When the reaction BCl3 → BCl2* + Cl* (dissociative adsorption) on clean molybdenum (110) surface (1.12 nm² cell) is calculated with rev-vdW-DF2//r²SCAN+rVV10 (remark: r2SCAN+rVV10 missed its lab check on barriers), the activation barrier (from the adsorbed state) is 0.08 eV, the transition-state energy (relative to the separated reactants) is -2.07 eV and the reverse barrier is 0.96 eV. We ran r²SCAN+rVV10 on WF6 adsorbed on clean (0001) surface of ruthenium (1.01 nm² cell) and found that its shortest distance from the molecule's W to the surface's Ru is 2.42 Å, its shortest distance from the molecule's F to the surface's Ru is 2.06 Å, its elongation of the molecule's most stretched W-F bond on adsorption is 16 % and its net Bader charge of the adsorbed molecule is -1.10 e. We ran DFT-r2SCAN on amorphous InGaZnO with metal composition In:Ga:Zn = 1:1:4 in atomic ratio (remark: a learned potential made the glass) and found that its share of O atoms with coordination number 3 is 29 % and its share of O atoms with coordination number 4 is 71 %. We ran transition-state theory on ωB97M-V//PBE0-D3(BJ) on the gas-phase reaction ZnH(NEtMe) → Zn + HNEtMe (remark: not checked against measurements; spin-contaminated) and found that its log10 of the high-pressure rate constant in s⁻¹ (200 °C) is -15.3, its log10 of the high-pressure rate constant in s⁻¹ (300 °C) is -10.3 and its log10 of the high-pressure rate constant in s⁻¹ (400 °C) is -6.7. We ran DFT-r2SCAN on Cl solute atom in the Σ9 (114)/[11̄0] symmetric tilt GB of face-centred cubic Rh (substituting on the most compressed Rh site, one solute atom per 1.23 nm²) (remark: this method missed its lab check) and found that its segregation energy from a substitutional site in bulk Rh (negative if bound) is -0.51 eV. We ran r²SCAN-D4//ωB97X-D3(BJ) on the gas-phase dissociative ionization e⁻ + S(OMe)2 → S(OMe)⁺ + OCH3 + 2 e⁻ (remark: not checked against measurements) and found that its thermochemical threshold energy at 0 K is 11.28 eV. We ran transition-state theory on optB88-vdW//r²SCAN+rVV10 (no better than guessing on published processes) on the initial uptake of bis(ethylcyclopentadienyl)ruthenium after the inhibitor thiophene (100 Pa; a full layer wherever it stays) on bare TiN(100) compared with a-Si₃N₄ terminated by 4.3 NH₂ and 4.3 NH groups per nm² (precursor at 10 Pa) (remark: r2SCAN+rVV10 missed its lab check on sticking probabilities; first steps on ideal surfaces, not a film's selectivity; one patch of a glass that a learned potential made; the limits are for a further step that takes 1 s or no time; the slab has a lower form; this approach missed its lab check on selectivity) and found that its lower limit of log10 of the uptake rate on TiN(100) over that on Si3N4 (150 °C) is 14.2, its lower limit of log10 of the uptake rate on TiN(100) over that on Si3N4 (250 °C) is 11.6, its lower limit of log10 of the uptake rate on TiN(100) over that on Si3N4 (350 °C) is 9.8, its upper limit of log10 of the uptake rate on TiN(100) over that on Si3N4 (150 °C) is 17.1, its upper limit of log10 of the uptake rate on TiN(100) over that on Si3N4 (250 °C) is 13.9 and its upper limit of log10 of the uptake rate on TiN(100) over that on Si3N4 (350 °C) is 11.8. We ran r²SCAN + T-matrix and Boltzmann transport on a C dopant on a Zr site in monoclinic ZrO₂ (neutral, C relaxed off the site, like an interstitial beside a vacancy, 1e20 defects/cm³, averaged over directions) (remark: this method missed its lab check; the host's anharmonic force constants fit less well than usual) and found that its reduction of the lattice thermal conductivity at 300 K is 25 % and its added thermal resistivity at 300 K is 31 m K/kW. When the etch step (*N)2(*NH)SiF + HF(g) + H2O(g) → (*N)2SiF2···*NH2 + H2O(g) (HF adding across the Si-N back bond (to *NH), with H2O as the proton's relay) on β-Si₃N₄(0001) with a mixed termination of 6.0 OH nm⁻² and 6.0 NH nm⁻² (1.50 nm² cell) is calculated with transition-state theory on HSE06-D3(BJ)//r²SCAN+rVV10 with a ωB97M-V cluster correction (remark: r2SCAN+rVV10 missed its lab check on barriers; a higher saddle may lie on the way; a lower path may exist; the surface is metastable, as it has a lower form), the log10 of the rate constant of crossing the barrier in s⁻¹ (from the adsorbed state, 25 °C) is -18.2, the log10 of the rate constant of crossing the barrier in s⁻¹ (from the adsorbed state, 250 °C) is -5.8 and the log10 of the rate constant of crossing the barrier in s⁻¹ (from the adsorbed state, 600 °C) is 0.7. When an Al atom (bonded to 3 Cl, and to 2 O of the surface) of intact adsorbed AlCl3 on bare a-InGaZnO₄ surface (coverage 0.86 per nm²) is calculated with r²SCAN+rVV10 (remark: one small patch, and a learned potential made the glass), the shortest bond length Al-Cl is 2.16 Å, the longest bond length Al-Cl is 2.43 Å, the shortest bond length Al-O (to the surface) is 1.82 Å, the longest bond length Al-O (to the surface) is 1.85 Å and the height above the adsorbate-free surface's top heavy atom is 0.0 Å. When a vacant O site with nitrogen introduced, located close to where amorphous Al₂O₃ meets the (001) face of bixbyite In₂O₃ (5.2 Å into the amorphous Al2O3 from interface 1) is calculated with DFT-HSE06 (remark: one site in one model; a nearby site is lower; a lower state of another sort isn't counted; a lower structure may be missing; the passivant doesn't stay bonded at the defect; includes a wider rearrangement of the stack; not checked against measurements), the passivation reaction energy (negative if exothermic) exchanging atoms with N2 molecules (Fermi level at mid-gap of bixbyite In2O3) is -1.34 eV and the passivation reaction energy (negative if exothermic) from NH3, releasing 3/2 H2 (Fermi level at mid-gap of bixbyite In2O3) is -0.23 eV. We ran ωB97M-V/SMD//B3LYP-D4 on the second transition state in the aqueous cleavage of the Si-O bond of Si((CH2)3NH2)(OH)2-OSiH3 (a cluster model of a low-k film or a silane's monolayer) by F⁻ (3 further explicit waters, etchant at 1 mol/L, associative path; at this point: Si-O breaks) and found that its Si-O Wiberg bond order (bond to the leaving group) is 0.22, its intrinsic atomic orbital charge on the central Si is 1.82 e and its intrinsic atomic orbital charge on the leaving O is -1.04 e. When an Y dopant on a Hf site next to the H interstitial in hafnon (HfSiO₄) (charge 0, C1 symmetry, local vibrational mode: the 2nd highest of 4, a bend or wag of H across its bond to O) is calculated with PBEsol at r²SCAN's lattice, the harmonic wavenumber is 1157 cm-1. We ran DFT-HSE06 on a Si dopant on an Al site in α-Al₂O₃ (No. 167) (charge -1) and found that its distance from Si to O (the nearest O) is 1.80 Å, its stretching force constant between Si and O (the nearest O) is 6.2 eV/Å², its distance from Si to O (the 2nd nearest O) is 1.85 Å, its stretching force constant between Si and O (the 2nd nearest O) is 3.7 eV/Å², its distance from Si to O (the 3rd nearest O) is 2.00 Å and its stretching force constant between Si and O (the 3rd nearest O) is 0.2 eV/Å². When the uptake of one C₃H₇NO₂ molecule by [Zr(OH)₄(H₂O)₂](aq) to produce [Zr(C₃H₆NO₂)(OH)₃(H₂O)](aq) with loss of 2 H₂O (ligand, in any protonation state: L-alaninate) is calculated with PBE0-D3(BJ)/SMD//B3LYP-D4 with no outer waters (remark: not checked against measurements, and ωB97M-V/SMD's mean absolute error on binding constants is 8.1 log units), the log10 of the equilibrium constant at 25 °C is 7.0. We ran r²SCAN+rVV10 on one W atom on free-standing monolayer 1H-WSe2 with a vacancy of one W and all its six Se neighbours (where it lands, in a periodic sheet of 74 atoms) and found that its highest filled level relative to the vacuum (on the atom's side) is -5.20 eV and its lowest empty level relative to the vacuum (on the atom's side) is -4.52 eV. When BaPt₅ (No. 191) (r2SCAN structure) is calculated with PBEsol + Boltzmann transport with a constant mean free path (remark: the same calculation in r2SCAN missed its lab check; the mean Hall coefficient's sign depends on the scattering that is assumed; may not be converged), the ordinary weak-field Hall coefficient at 295 K (negative if electron-like) (field along a) is -1.08 ×10⁻¹⁰ m³/C, the ordinary weak-field Hall coefficient at 295 K (negative if electron-like) (field along c) is 0.888 ×10⁻¹⁰ m³/C and the ordinary weak-field Hall coefficient at 295 K (negative if electron-like) (averaged over directions) is -0.423 ×10⁻¹⁰ m³/C. We ran r²SCAN+rVV10 on w-Al₀.₆₇Sc₀.₃₃N with 18.8% Ge and 6.25% compensating vacancies on the cation sublattice (stress-free, one quasi-random Al20Sc16Ge9N48 cell, single domain) (remark: not checked against measurements) and found that its elastic constant C11 is 268 GPa, its elastic constant C12 is 132 GPa, its elastic constant C13 is 111 GPa, its elastic constant C33 is 196 GPa and its elastic constant C44 is 93 GPa. When an O atom (bonded to 1 In, 1 Ga and 2 Zn; 2.86 Å from the defect) at an O vacancy holding two H (charge +2; as one H on metal and a hydroxyl; the missing O was bonded to 3 In and 1 Ga; nearest metals Ga at 1.7 Å, In at 2.3 Å, In at 2.6 Å, In at 2.9 Å and In at 3.3 Å) in In-Ga-Zn oxide (amorphous, 3:1:1 metal atomic ratio) is calculated with DFT-r2SCAN (remark: such values missed their lab check; a learned potential made the glass), the quadrupole coupling C_Q of ¹⁷O is -2.44 MHz and the field-gradient asymmetry η is 0.80. We ran B2GP-PLYP-D3(BJ)//ωB97X-D3(BJ) on the gas-phase dissociation SiMe2Cl2 → SiMeCl2 + CH3 (remark: not checked against measurements) and found that its bond dissociation energy at 0 K is 3.90 eV. When bond scission in adsorbed COOH yielding CO₂* + H* on the Ni/Si termination of NiSi(010) (Miller indices for b < a < c) is calculated with rev-vdW-DF2 (remark: this method missed its lab check), the activation barrier from the adsorbed reactant is 0.54 eV. When the gas-phase dissociative electron attachment e⁻ + Hdmpd → CH3C(CH)CH3⁻ + CH3CCH2 (parent molecule: 2,4-dimethyl-1,3-pentadiene) is calculated with PBE0-D3(BJ)//ωB97X-D3(BJ) (remark: not checked against measurements), the thermochemical threshold energy at 0 K is 4.03 eV. When tetragonal BaNi₂As₂ (r2SCAN structure) is calculated with PBEsol + Boltzmann transport with a constant mean free path (remark: the same calculation in r2SCAN missed its lab check; so anisotropic that a polycrystal's value can lie far from the mean), the apparent carrier density from the size of the mean Hall coefficient at 295 K is 14.9 ×10²² cm⁻³ and the Hall mobility at 295 K per nm of mean free path is 0.371 cm²/(V s). We ran CCSD(T)//ωB97X-D3(BJ) on the electron-induced heterolytic cleavage MoF₃(NH₂) → MoF₂(NH₂)⁺ + F⁻ in the gas phase (remark: not checked against measurements) and found that its thermochemical threshold energy at 0 K is 9.59 eV.